Task: estimate the transition-state theory on r2SCAN+rVV10 result for the reaction SiH4(g) → SiH3* + H* (dissociative adsorption) at two neighbouring rebonded atoms at a step's foot (bare Si and bare Si) on otherwise H-covered Si(001)-2×1 with rebonded SB steps (4.73 nm² cell) (remark: this method missed its lab check on barriers).
Answer: log10 of the reaction rate per free site in s⁻¹ from the gas at 1 Torr and 400 °C 4.4, log10 of the reaction rate per free site in s⁻¹ from the gas at 1 Torr and 600 °C 4.4, log10 of the reaction rate per free site in s⁻¹ from the gas at 1 Torr and 800 °C 4.4, log10 of the reaction rate per free site in s⁻¹ from the gas at 1 Torr and 1000 °C 4.4 and log₁₀ of the first-order rate constant for reaction from the adsorbed state, in s⁻¹, at 400 °C 11.1

Task: estimate the transition-state theory on RPBE//r2SCAN+rVV10 result for the etch step (*O)2SiF2 + HF(g) → (*O)SiF3 + *OH (HF breaking the Si-O back bond, with a neighbouring group of the surface as the proton's relay) on OH-terminated a-SiO2, 4.1 OH/nm² (starting geometry around one Si atom: Si-F bonds of 1.58 and 1.58 Å, Si-O bonds of 1.59 and 1.61 Å, in a cell of 1.45 nm²) (remark: r2SCAN+rVV10 missed its lab check on barriers; one patch of a glass that a learned potential made; one site of one small amorphous model; the surface is metastable, as it has a lower form).
Answer: log10 of the reaction rate per free site (s⁻¹) from the gas at 1 Torr and 25 °C -31.2, log10 of the reaction rate per free site (s⁻¹) from the gas at 1 Torr and 250 °C -16.8, log10 of the reaction rate per free site (s⁻¹) from the gas at 1 Torr and 600 °C -9.2, log10 of the first-order rate constant in s⁻¹ for reaction of the adsorbed reactant at 25 °C -25.7, log10 of the first-order rate constant in s⁻¹ for reaction of the adsorbed reactant at 250 °C -9.3 and log10 of the first-order rate constant in s⁻¹ for reaction of the adsorbed reactant at 600 °C -0.7